| crystal | space group | functional | calculated band gap [eV] | measured |
|---|---|---|---|---|
| hexagonal Cs2NaSb | P6_3/mmc | r²SCANh | 1.20 | - |
| Heusler Pd2ZrAl | Fm-3m | r2SCAN meta-GGA | 0.00 | band gap 0 eV (Heusler, a metal, no gap) |